DFT results

| Crystal | Space group | Case | Functional | Remark | Result |
|---|---|---|---|---|---|
| SnCo3Nb2 | P63/mmc, No. 194 | - | r2SCAN+rVV10 | - | average volume per atom 14 Å3/atom |
| AlHf3C | Cmcm, No. 63 | - | r2SCAN | - | average volume per atom 17 Å3/atom |
| copper(I) dicyanamide | Cmcm, No. 63 | - | r2SCAN+D3(BJ) | - | calculated widest band gap in the vicinity of the Fermi level 2.313 eV; calculated HOMO-LUMO gap 2.313 eV |
| ZnCdGeO4 | Imma, No. 74 | Hg_{Zn}, site fraction 1/4 | AM05 | doubtful: it includes the strain energy of another functional's geometry | ΔE_sub 2.9 eV |
| silver metaborate | C2/c, No. 15 | (100) slab, 8.7-Å-thick slab | PET-OMAD-S (machine-learned potential) | - | surface energy 0.7 J m-2 |
| ordered GeSe0.25Te0.75 | Cm, No. 8 | Sb_{Te} (site 2 of 2), site fraction 1/9 | rev-vdW-DF2 | doubtful: it includes the strain energy of another functional's geometry | ΔE_sub 0.7 eV |
| CuPt5 | C2/m, No. 12 | (100) slab, 11.6-Å-thick slab | r2SCAN+SOC | - | density of electronic states g(E) within roughly 0.2 eV on either side of the Fermi level 1.133 states/eV per atom |
| Mn2CdBr6 | - | two-dimensional (2D) nanosheet | LDA | - | calculated widest band gap in the vicinity of the Fermi level 1.875 eV; calculated HOMO-LUMO gap 1.875 eV |
| Ag2RbCl3 | Immm, No. 71 | (010) slab, 8.2-Å-thick slab | r2SCAN+D3(BJ) | - | ionization potential (IP) 5.8 eV |
| yttrium selenide fluoride | P21/m, No. 11 | - | PBE0 | - | calculated widest band gap in the vicinity of the Fermi level 3.740 eV; calculated HOMO-LUMO gap 3.740 eV |
| InMg7 | Fm-3m, No. 225 | V_{Mg}⁰ (next to 12 Mg), 64-atom host supercell | r2SCAN+D3(BJ)-ATM | - | density of electronic states g(E) within roughly 0.4 eV on either side of the Fermi level 0.388 states/eV per atom |
| CuMn4Ti5 | P4/mmm, No. 123 | (110) slab, 8.4-Å-thick slab | r2SCAN | doubtful | density of electronic states g(E) within roughly 0.2 eV on either side of the Fermi level 0.837 states/eV per atom; spin polarisation near the Fermi level -42.96 %; largest atomic spin magnetic moment 3.414 μB |
| CoIr2Ru | I-4m2, No. 119 | Pt_{Ru}, x_Pt = 12.5% | r2SCAN+rVV10 | - | spin polarisation near the Fermi level -6.20 %; net spin magnetisation per cell 20.47 μB; largest atomic spin magnetic moment 1.971 μB |
| Al3Ga8 | C2/m, No. 12 | (100) slab, 4.3-Å-thick slab | LDA | doubtful | density of electronic states g(E) within roughly 0.2 eV on either side of the Fermi level 0.482 states/eV per atom |
| Mo3Tb2Si4 | P21/c, No. 14 | (010) slab, 10.2-Å-thick slab | PBEsol | - | magnetization M 1.3 μ_B/atom |
| Rh3Ir3Sc2B4 | P2/m, No. 10 | Au_{Rh} (site 1 of 3), site fraction 1/6 | r2SCAN | - | density of electronic states g(E) within roughly 0.4 eV on either side of the Fermi level 0.345 states/eV per atom |
| VLuO3 perovskite | - | (001) slab, 7.7-Å-thick slab | HSE06 | doubtful | calculated E_gap 2.3 eV |
| Ir3CoTi4 | Cmmm, No. 65 | - | HSE12 | - | density of electronic states g(E) within roughly 0.4 eV on either side of the Fermi level 0.494 states/eV per atom; spin polarisation near the Fermi level 11.24 %; largest atomic spin magnetic moment 1.954 μB |
| V3Te | Pm-3n, No. 223 | I_{Te}, site fraction 1/8 | optB88-vdW | doubtful: it includes the strain energy of another functional's geometry | ΔE_sub 1.7 eV |
| Pd9Cu2Zn | P4/mmm | neutral Pd vacancy (site 1 of 4), 48-atom cell | SOGGA | - | density of electronic states g(E) within roughly 0.4 eV on either side of the Fermi level 0.944 states/eV per atom |
| Sc5Si3 | P63/mcm | Mo substituting for Sc (15-fold site), 1 in 20 | r2SCAN+SOC | - | density of electronic states g(E) within roughly 0.4 eV on either side of the Fermi level 0.604 states/eV per atom |
| NiPdScSi3 | C2/m, No. 12 | Pt_{Pd}, site fraction 1/8 | r2SCAN+SOC | doubtful: it includes the strain energy of another functional's geometry | ΔE_sub -0.5 eV |
| WNb | Cmmm, No. 65 | (010) slab, 6.8-Å-thick slab | rMS-RPBEl | - | work function Φ 4.6 eV |
| PtTi3Si4 | Pm, No. 6 | W_{Ti} (site 3 of 3), site fraction 1/12 | MS-PBEl | doubtful: it includes the strain energy of another functional's geometry | ΔE_sub 1.7 eV |